crystal, symmetry, functional, magnetic moment per atom [μB per atom]
CsSr2PuO5, Immm, r2SCAN, 0.00